crystal & case & method & result \\
\hline
polar orthorhombic (Pca21) ZrO$_2$ with Si on 6.25% of the cation sites & (001) film, biaxial strain ε = -2%, one quasi-random cation arrangement in a Zr$_{30}$Si$_2$O$_{64}$ cell & r2SCAN+rVV10 & effective coordination of Si atoms 4.9; d$_{mean}$(Si), bond length 1.735 Å; effective coordination of Zr atoms 6.5; d$_{mean}$(Zr), bond length 2.122 Å; effective coordination of O atoms 3.1; d$_{mean}$(O), bond length 2.075 Å \\
antipolar orthorhombic (Pbca) HfO2 with Si on 12.5% of the cation sites, with the dopants clustered on neighbouring sites & fully relaxed Hf$_{28}$Si$_4$O$_{64}$ supercell & r2SCAN+rVV10 & effective coordination of Si atoms 4.9; d$_{mean}$(Si), bond length 1.749 Å; effective coordination of Hf atoms 6.7; d$_{mean}$(Hf), bond length 2.128 Å; effective coordination of O atoms 3.0; d$_{mean}$(O), bond length 2.043 Å \\